Formula & Space group & Case & Theory & Result \\
\hline
WRu2Al & P4/mmm & (110) surface, 4.2 Å film & r2SCAN & average nearest-neighbor distance 2.558 Å; slab thickness between the outermost nuclei 2.268 Å; minimum atomic pair distance r$_{min}$ 2.524 Å \\
GeTe$_{2}$ & I-42d, No. 122 & (110) facet, 8.2 Å film & PBEsol & average nearest-neighbor distance 2.694 Å; slab thickness between the outermost nuclei 6.358 Å; minimum atomic pair distance r$_{min}$ 2.671 Å \\
In$_{3}$As$_{2}$Sb & Cmc2$_{1}$, No. 36 & (110) facet, 8.6 Å film & r2SCAN & average nearest-neighbor distance 2.640 Å; slab thickness between the outermost nuclei 8.468 Å; minimum atomic pair distance r$_{min}$ 2.569 Å \\
ordered Mg$_{0.5}$Cd$_{0.25}$Zn$_{0.25}$Te & R3m, No. 160 & (11-20) facet, 11.2 Å film & HSE06 & average nearest-neighbor distance 2.718 Å; slab thickness between the outermost nuclei 9.691 Å; minimum atomic pair distance r$_{min}$ 2.591 Å \\
intermetallic Mg$_{8}$Ag$_{2}$In & Imm2, No. 44 & (010) facet, 7.1 Å film & r2SCAN & average nearest-neighbor distance 2.832 Å; slab thickness between the outermost nuclei 5.831 Å; minimum atomic pair distance r$_{min}$ 2.741 Å \\
ordered PdGe$_{0.5}$Si$_{0.5}$ & P2$_{1}$, No. 4 & (100) facet, 14.8 Å film & PBEsol & average nearest-neighbor distance 2.464 Å; slab thickness between the outermost nuclei 13.41 Å; minimum atomic pair distance r$_{min}$ 2.388 Å \\
intermetallic W$_{2}$Mo$_{5}$ & I4/mmm, No. 139 & (001) facet, 11.0 Å film & r2SCAN & average nearest-neighbor distance 2.672 Å; slab thickness between the outermost nuclei 9.133 Å; minimum atomic pair distance r$_{min}$ 2.629 Å \\
rubidium mercury indium telluride (RbHg$_{2}$InTe$_{4}$) & I222, No. 23 & (010) facet, 8.8 Å film & HSE06 & average nearest-neighbor distance 2.813 Å; slab thickness between the outermost nuclei 7.910 Å; minimum atomic pair distance r$_{min}$ 2.638 Å \\
yttrium zirconium nitride (Y$_{2}$Zr$_{2}$N$_{3}$) & C2/m, No. 12 & (001) facet, 16.6 Å film & r2SCAN & average nearest-neighbor distance 2.245 Å; slab thickness between the outermost nuclei 14.79 Å; minimum atomic pair distance r$_{min}$ 2.069 Å \\
MnFe2Ni3 & Amm2 & (010) surface, 5.2 Å film & PBEsol & average nearest-neighbor distance 2.425 Å; slab thickness between the outermost nuclei 3.812 Å; minimum atomic pair distance r$_{min}$ 2.366 Å \\
BeCd2O3 & Cmc21 & (110) surface, 5.0 Å film & HSE06 & average nearest-neighbor distance 1.768 Å; slab thickness between the outermost nuclei 4.343 Å; minimum atomic pair distance r$_{min}$ 1.597 Å \\
ordered Hf$_{0.5}$Zr$_{0.5}$VS$_{4}$ & C2/m, No. 12 & two-dimensional crystal, 1 layer & r2SCAN+D3(BJ) & average nearest-neighbor distance 2.428 Å; geometric thickness (center to center of the outermost atoms) 2.935 Å; unit-cell parameter a 6.963 Å; unit-cell parameter b 12.03 Å \\